First-principles data

Task: estimate the PBEsol ΔSCF on r2SCAN+rVV10 geometries result for a C atom (in a molecule with no bond to the surface; bonded to 3 H and S) of intact adsorbed MeSO3H on α-cristobalite SiO2(101) with 4.9 single silanols per nm² (coverage 0.61 per nm²) (remark: not checked against measurements).
Answer: core-level C 1s binding-energy shift (relative to C bonded to 3 H and S in gaseous MeSO3H) -0.89 eV

Task: estimate the RPBE ΔSCF on r2SCAN+rVV10 geometries result for a C atom (bonded to 3 H and N; C-N 1.48 Å; one of 5 alike) of intact adsorbed HfCp(NMe2)3 on O(2×1)/Mo(110) with threefold-hollow adsorption at θ_O = 0.5 (surface coverage 0.89 nm⁻²) (remark: not checked against measurements; at best metastable, as a reacted form is lower).
Answer: core-level C 1s binding-energy shift (relative to C bonded to 3 H and N in gaseous HfCp(NMe2)3, after adding the adsorbate-free surface's work function) -0.61 eV

Task: estimate the r2SCAN ΔSCF on r2SCAN+rVV10 geometries result for a C atom (in C12H30HfN3; bonded to 3 H and C; one of 6 alike) of the adsorbed product of the step O-H* + Hf(NEt2)4 → O-Hf(NEt2)3* + HNEt2 on hydroxyl-covered (0001) face of alpha-Al₂O₃ bearing 15.3 bridged OH groups per square nanometre (surface coverage 0.73 nm⁻²) (remark: not checked against measurements; the product may have lower forms).
Answer: core-level C 1s binding-energy shift (relative to C bonded to 3 H and C in gaseous Hf(NEt2)4) -1.29 eV, initial-state part of the C 1s shift (relative to C bonded to 3 H and C in gaseous Hf(NEt2)4) -0.61 eV and final-state (screening) part of the C 1s shift (relative to C bonded to 3 H and C in gaseous Hf(NEt2)4) -0.68 eV

Q: What does RPBE ΔSCF on r2SCAN+rVV10 geometries give for a C atom (in C9H9O3Ru; bonded to 2 H and C, and to Ru of the surface) of the adsorbed product of the step Ru(dmbd)(CO)3 → C9H9O3Ru* + H* (Ru(dmbd)(CO)3 dissociates at a C-H bond of one of the diene's methyls; dmbd = 2,3-dimethylbutadiene) on bare Ru(0001) slab (surface coverage 0.99 nm⁻²) (remark: not checked against measurements; the product may have lower forms)?
A: The core-level C 1s binding-energy shift (relative to C bonded to 2 H, C and Ru in gaseous Ru(dmbd)(CO)3, after adding the adsorbate-free surface's work function) is -1.30 eV.

Task: estimate the PBEsol ΔSCF on r2SCAN+rVV10 geometries result for a C atom (bonded to 3 H and C; one of 4 alike) of intact adsorbed Hf(NEtMe)4 on (-111)-oriented monoclinic HfO₂ after surface hydroxylation (2.3 × 10¹⁴ terminal and 2.3 × 10¹⁴ bridging OH groups/cm²) (surface coverage 0.76 nm⁻²) (remark: not checked against measurements).
Answer: core-level C 1s binding-energy shift (relative to C bonded to 3 H and C in gaseous Hf(NEtMe)4) -0.51 eV